First-principles data

SevenNet-0 (machine-learned potential) gives In substituting for Sc (6-fold site) in Sc7Cl12 (space group R-3) (1 in 14) a substitutional energy of 1.7 eV.